{"formula": "Al2CoTi6", "sg": "P-62m, hexagonal", "xc": "r²SCAN", "incompressibility [GPa]": 123}
{"formula": "BaPtB2O6", "sg": "R-3, rhombohedral", "xc": "r²SCAN", "energy above the convex hull [meV/atom]": 26, "E_coh [eV per atom]": 5.91, "ρ [g cm⁻³]": 5.97, "ΔE_f with SOC [eV per atom]": -2.204}
{"formula": "CeNa2GeTe4", "sg": "P2/m, monoclinic", "xc": "r²SCAN+rVV10", "m_e*[010] [m0]": 9.9}
{"formula": "Pd6CuGa", "sg": "P4/mmm", "xc": "r²SCAN", "volume-specific absorption cross-section σ_abs/V of a small sphere in H₂O (400–700 nm) [μm²/μm³]": 19, "volume-specific absorption cross-section σ_abs/V of a small sphere in H₂O (700–1350 nm) [μm²/μm³]": 4.3}